Calculated properties

Formula, Case, Method, Remark, Reaction barrier measured from the adsorbed reactant [eV], Reverse reaction barrier with respect to separately adsorbed products [eV], Transition-state energy referenced to the vapor-phase reactant [eV]
the reaction CH3OH* → CH3* + OH* on Ru(0001) precovered with 1.3 dmbd per nm², "1.59 nm² cell, dmbd: 2,3-dimethylbutadiene", RPBE//rev-vdW-DF2, "only an estimate, as no saddle converged", 1.48, 2.00, 1.50